Calculated properties

r²SCAN+rVV10 predicts that SiH2 on Si0.5Ge0.5(100)-(2×1):H, one H on every dimer atom (coverage 0.82 per nm², reacted: its Si on 1 Ge and 1 Si, inserted into a surface bond, and in the surface 1 Ge-Si bond opened) (remark: one random arrangement of the alloy) has a shortest bond length between an Si atom of the adsorbate and an Ge atom of the surface of 2.38 Å and a minimum Si_ads–Si_surf bond length of 2.34 Å.